Calculated properties

Crystal, Space group, System, Theory, Remark, Result
α-quartz SiO2, P3221, "C on O's site next to C on Si's site, charge -1, spin 1/2, about C1 symmetry, nucleus: O with 2 Si at 1.60 to 1.63 Å, 2.84 Å from the atom with the most spin", DD-PBE0 on HSE06 geometries, this charge is never the stable one, ¹⁷O A_iso -15.0 MHz; ¹⁷O dipolar hyperfine coupling T (A∥ = a_iso + 2T) -3.50 MHz; CQ(¹⁷O) -5.48 MHz; spin-up minus spin-down electron count in the atom's Voronoi cell 0.021 electrons
HfO2, Pca21, "C on O's site, charge +3, spin 1/2, on the O site with 4 Hf at a mean 2.18 Å, about C1 symmetry, nucleus: O with 4 Hf at 2.11 to 2.33 Å, 2.71 Å from the atom with the most spin", PBEsol on HSE06 geometries, the electron may be partly the host's own, ¹⁷O A_iso -17.3 MHz; ¹⁷O dipolar hyperfine coupling T (A∥ = a_iso + 2T) -6.03 MHz; CQ(¹⁷O) -0.79 MHz; spin-up minus spin-down electron count in the atom's Voronoi cell 0.043 electrons
sapphire (alumina), -, "native oxygen interstitial (Oᵢ), charge +1, spin 1/2, about C1 symmetry, nucleus: O with 4 Al at 1.87 to 1.99 Å, 2.34 Å from the atom with the most spin", PBEsol on HSE06 geometries, -, ¹⁷O A_iso -4.94 MHz; ¹⁷O dipolar hyperfine coupling T (A∥ = a_iso + 2T) -8.16 MHz; CQ(¹⁷O) 1.75 MHz; spin-up minus spin-down electron count in the atom's Voronoi cell 0.048 electrons
monoclinic InGaZnO₄ (IGZO), P2/m, "sulfur on the oxygen site (S_O), Ga and Zn ordered in rows, charge +1, spin 1/2, on the O site with 2 Ga and 2 Zn at a mean 2.03 Å, about Cs symmetry, nucleus: O with 2 Ga at 1.89 Å and 1 Zn at 2.02 Å, 2.92 Å from the atom with the most spin", hybrid DFT (HSE06), this charge is never the stable one, ¹⁷O A_iso -14.9 MHz; ¹⁷O dipolar hyperfine coupling T (A∥ = a_iso + 2T) -6.44 MHz; CQ(¹⁷O) 6.16 MHz; asymmetry of the EFG tensor 0.29; spin-up minus spin-down electron count in the atom's Voronoi cell 0.036 electrons; s contribution to the site's PAW-sphere spin magnetisation 0.002 electrons
monoclinic zirconia, -, "oxygen divacancy (V_O–V_O), charge +1, spin 1/2, on the O site with 4 Zr at a mean 2.21 Å and the O site with 3 Zr at a mean 2.09 Å, about C1 symmetry, nucleus: O with 4 Zr at 2.12 to 2.34 Å, 4.43 Å from the atom with the most spin", r2SCAN on HSE06 geometries, in a test radical the isotropic part was over 25% off the all-electron value, ¹⁷O A_iso -9.53 MHz; ¹⁷O dipolar hyperfine coupling T (A∥ = a_iso + 2T) -4.32 MHz